Simulation summary

unsupported 8-cation-layer HfO₂ (100) slab cleaved from the tetragonal P42/nmc phase, -1.5% biaxially strained bare slab, indexed to a 3.6 × 3.6 × 5.2 Å cell
functional: PBEsol on r2SCAN+rVV10 geometries
remark: not checked against measurements; the film left that phase as it relaxed, and what it became depends on the search
slab excess energy over the equally strained bulk, divided by the combined area of both faces: 1.231 J/m2
energy relative to the unstrained bulk monoclinic (P21/c) phase: 491.3 meV per cation
abs(E_vac(top face) − E_vac(bottom face)): 0.00 eV

free-standing (001) slab of monoclinic (P21/c) ZrO₂ with 4 cation layers, bare slab, in-plane cell relaxed, areas from the unrelaxed cell
functional: r2SCAN on r2SCAN+rVV10 geometries
remark: not checked against measurements; the film left that phase as it relaxed, and what it became depends on the search
slab energy in excess of the bulk crystal divided by the total area of both surfaces: 1.011 J/m2
ΔE vs. bulk monoclinic (P21/c): 423.7 meV per cation
abs(E_vac(top face) − E_vac(bottom face)): 0.00 eV